Computed values

B on Si's site with added H near the interface of HfO2/SiO2 on Si0.75Ge0.25(001) strained to Si, 3.1 Å into Si0.75Ge0.25 from interface 1 (top (001) face of Si0.75Ge0.25, in contact with SiO2); hybrid DFT (HSE06) (remark: one site in one model; not checked against measurements); binding energy (positive if bound) relative to interstitial H 6.6 Å into the Si0.75Ge0.25 (Fermi level at the VBM of Si0.75Ge0.25) 0.98 eV; binding energy (positive if bound) relative to interstitial H 6.6 Å into the Si0.75Ge0.25 (Fermi level at mid-gap of Si0.75Ge0.25) 0.98 eV; binding energy (positive if bound) relative to interstitial H 6.6 Å into the Si0.75Ge0.25 (Fermi level at the CBM of Si0.75Ge0.25) 0.15 eV